Calculations on hydrogen transfer from cyclo[C(CH3)CH2CH2CH2CH2]* to the Sc/Si-terminated ScSi(010) surface (forming cyclo[C(CH3)CH2CH2CH2CH]* + H*, axes c < a < b) with optB88-vdW//rev-vdW-DF2 (remark: the same calculation in rev-vdW-DF2 missed its lab check) yield a transition-state energy relative to the adsorbed reactant of 0.74 eV.